Simulation summary

Formula & System & Method & Remark & Result \\
\hline
Mg_5 on monolayer h-BN & putative global minimum, unreacted with the surface & rev-vdW-DF2 & the same calculation in r2SCAN+rVV10 missed its lab check; a larger cell may hold a lower, longer shape & energy gain per atom on clustering of isolated adatoms (positive if clustering is favourable) 0.23 eV; dissociation energy for loss of one atom as an isolated adatom 0.25 eV; energy per atom relative to the bulk metal 1.00 eV; average energy per atom needed to remove all atoms of the cluster from the surface to vacuum as free atoms 0.37 eV; dissociation energy into adsorbed 3-atom and 2-atom clusters 0.74 eV \\
a 4-atom Fe cluster on α-cristobalite SiO2(101) with 4.9 F per nm² & lowest form found, unreacted with the surface & GGA-PBEsol & the same calculation in r2SCAN+rVV10 missed its lab check; rests on an intact structure that is metastable against reacting with the surface & energy gain per atom on clustering of isolated adatoms (positive if clustering is favourable) 2.71 eV; dissociation energy for loss of one atom as an isolated adatom 3.91 eV; energy per atom relative to the bulk metal 2.85 eV; average energy per atom needed to remove all atoms of the cluster from the surface to vacuum as free atoms 2.80 eV; dissociation energy into adsorbed 2-atom and 2-atom clusters 3.90 eV \\
5-atom Re nucleus on a Rh(111) substrate & putative global minimum, unreacted with the surface & r2SCAN+rVV10 & this method missed its lab check; the slab's magnetism may be an artefact & energy gain per atom on clustering of isolated adatoms (positive if clustering is favourable) 1.18 eV; dissociation energy for loss of one atom as an isolated adatom 1.71 eV; energy per atom relative to the bulk metal 1.58 eV; average energy per atom needed to remove all atoms of the cluster from the surface to vacuum as free atoms 6.38 eV; dissociation energy into adsorbed 3-atom and 2-atom clusters 2.31 eV \\
Ti_6 cluster on the clean m-HfO$_{2}$($\bar{1}$11) surface & putative global minimum, unreacted with the surface & HSE06+D3(BJ)//r2SCAN+rVV10 & the same calculation in r2SCAN+rVV10 missed its lab check; rests on an intact structure that is metastable against reacting with the surface & energy gain per atom on clustering of isolated adatoms (positive if clustering is favourable) 0.94 eV; average energy per atom needed to remove all atoms of the cluster from the surface to vacuum as free atoms 3.58 eV \\
adsorbed iron cluster of 4 atoms on clean GaN(10$\bar{1}$0) & putative global minimum, unreacted with the surface & rev-vdW-DF2 & the same calculation in r2SCAN+rVV10 missed its lab check; the intact adatom is only metastable; rests on an intact structure that is metastable against reacting with the surface; the flat form isn't level & energy gain per atom on clustering of isolated adatoms (positive if clustering is favourable) 0.89 eV; dissociation energy for loss of one atom as an isolated adatom 1.04 eV \\
4-atom Ni cluster on the bare, p(2×2)-reconstructed Si(100) surface with buckled dimers & putative global minimum, unreacted with the surface & GGA-PBEsol & the same calculation in r2SCAN+rVV10 missed its lab check; may include a change of the surface itself; an atom lies within the surface; the lowest form lies wholly beneath the top layer; rests on an intact structure that is metastable against reacting with the surface; the flat form may be barely stable, or a saddle; the flat form isn't level & energy gain per atom on clustering of isolated adatoms (positive if clustering is favourable) -0.46 eV \\
Al_2 supported on the 0.5 ML (2×1) phase of O chemisorbed in the threefold hollows of Mo(110) & energetically lowest form found, including reactive binding to the surface & GGA-PBEsol & the same calculation in r2SCAN+rVV10 missed its lab check; it reacts with the surface, and a lower structure may well be missing & energy gain per atom on clustering of isolated adatoms (positive if clustering is favourable) 0.49 eV; energy per atom relative to the bulk metal -0.16 eV; average energy per atom needed to remove all atoms of the cluster from the surface to vacuum as free atoms 3.97 eV \\
4-atom Zn cluster on the bare, p(2×2)-reconstructed Ge(100) surface with buckled dimers & putative global minimum, unreacted with the surface & GGA-PBEsol & the same calculation in r2SCAN+rVV10 missed its lab check; may include a change of the surface itself & energy gain per atom on clustering of isolated adatoms (positive if clustering is favourable) 0.22 eV; dissociation energy for loss of one atom as an isolated adatom 0.12 eV; energy per atom relative to the bulk metal 0.29 eV; average energy per atom needed to remove all atoms of the cluster from the surface to vacuum as free atoms 1.30 eV; dissociation energy into adsorbed 2-atom and 2-atom clusters 0.19 eV \\
Mg_5 cluster on monolayer MoTe$_{2}$ & putative global minimum, unreacted with the surface & GGA-PBEsol & the same calculation in r2SCAN+rVV10 missed its lab check & energy gain per atom on clustering of isolated adatoms (positive if clustering is favourable) 0.46 eV; dissociation energy for loss of one atom as an isolated adatom 0.72 eV; energy per atom relative to the bulk metal 0.87 eV; average energy per atom needed to remove all atoms of the cluster from the surface to vacuum as free atoms 0.85 eV; dissociation energy into adsorbed 3-atom and 2-atom clusters 0.82 eV \\
a 4-atom Re cluster on bare rutile TiO2(110) & lowest form found, unreacted with the surface & r2SCAN+rVV10 & this method missed its lab check; rests on an intact structure that is metastable against reacting with the surface; depends on the slab's thickness & energy gain per atom on clustering of isolated adatoms (positive if clustering is favourable) 2.25 eV; dissociation energy for loss of one atom as an isolated adatom 3.12 eV; energy per atom relative to the bulk metal 2.97 eV; average energy per atom needed to remove all atoms of the cluster from the surface to vacuum as free atoms 4.99 eV; dissociation energy into adsorbed 2-atom and 2-atom clusters 2.68 eV \\
Nb_2 cluster adsorbed on a freestanding MoS$_{2}$ monolayer with a top-side S vacancy concentration of 1/16 & putative global minimum, unreacted with the surface & HSE06+D3(BJ)//r2SCAN+rVV10 & the same calculation in r2SCAN+rVV10 missed its lab check; each separated part has a vacancy of its own; rests on an intact structure that is metastable against reacting with the surface; the flat form isn't level & energy gain per atom on clustering of isolated adatoms (positive if clustering is favourable) -0.68 eV; dissociation energy for loss of one atom as an isolated adatom -1.36 eV \\
a 3-atom Al cluster on monolayer 1T-HfS2 & lowest form found, unreacted with the surface & r2SCAN+rVV10 & this method missed its lab check; the flat form isn't level & energy gain per atom on clustering of isolated adatoms (positive if clustering is favourable) 0.03 eV; dissociation energy for loss of one atom as an isolated adatom 0.24 eV; energy per atom relative to the bulk metal 1.32 eV; average energy per atom needed to remove all atoms of the cluster from the surface to vacuum as free atoms 2.42 eV \\